{"formula": "LaCuO2", "sg": "P63/mmc", "xc": "DFT-r2SCAN", "maximum polar-mode LO frequency ωLO [cm⁻¹]": 700}
{"formula": "SrHo₂S₄", "sg": "Pnma", "case": "at 600 K", "xc": "DFT-r2SCAN", "100 × F_cubic/F_harmonic at classical thermal displacements": 25, "four-phonon scattering as a percentage of all scattering of heat-carrying phonons": 13, "100 × κC/(κP + κC)": 18}
{"formula": "YNb₃(PO₄)₆", "sg": "R3", "xc": "DFT-r2SCAN", "remark": "signs depend on the cell's orientation", "e11 [C m⁻²]": -0.07, "e14 [C m⁻²]": 0.05, "e15 [C m⁻²]": 0.03, "e22 [C m⁻²]": 0.04, "e31 [C m⁻²]": 0.16, "e33 [C m⁻²]": 0.05}
{"formula": "BaLaCuO2(BO3)", "sg": "P4bm", "xc": "DFT-r2SCAN", "√⟨u_c²⟩ of B at 298 K [Å]": 0.077, "root-mean-square displacement of boron perpendicular to the c axis at 298 K [Å]": 0.076, "√⟨u_c²⟩ of O at 298 K [Å]": 0.107, "root-mean-square displacement of oxygen perpendicular to the c axis at 298 K [Å]": 0.093}
{"formula": "Ruddlesden-Popper Rb₃Cd₂Cl₇", "case": "electron carriers", "xc": "r2SCAN+SOC", "maximum PF/τ at 300 K [×10¹⁰ W/(m K² s)]": 3.7, "maximum PF/τ at 600 K [×10¹⁰ W/(m K² s)]": 8.5, "maximum PF/τ at 900 K [×10¹⁰ W/(m K² s)]": 13}
{"formula": "Mg₄RhPtSi₂", "sg": "P6̄m2", "xc": "DFT-r2SCAN", "plasma frequency [eV]": 4.8, "rms Fermi velocity √⟨v_F²⟩ [×10⁶ m/s]": 0.96, "DOS at EF summed over both spin channels [per eV per atom]": 0.16, "dimensionless electron–phonon coupling (EPC) strength λ": 0.17, "transport e-ph coupling strength (λtr)": 0.17, "energy below which phonons contribute 50% of the transport coupling constant λtr [meV]": 21}
{"formula": "CaSnI₄", "sg": "C2/m", "case": "at 300 K", "xc": "r2SCAN+rVV10", "median MFP of heat-carrying phonons [nm]": 11, "thermal-conductivity-weighted median phonon group velocity [km/s]": 1.3, "median τ of heat-carrying phonons [ps]": 9.2}
{"formula": "BaSc₂S₄", "sg": "Pnma", "case": "electron carriers", "xc": "HSE06+SOC", "Seebeck coefficient S at T = 300 K and doping concentration 1e+18 cm⁻³ [μV/K]": -436, "Seebeck coefficient S at T = 300 K and doping concentration 1e+19 cm⁻³ [μV/K]": -243, "Seebeck coefficient S at T = 300 K and doping concentration 1e+20 cm⁻³ [μV/K]": -86, "Seebeck coefficient S at T = 300 K and doping concentration 1e+21 cm⁻³ [μV/K]": -17}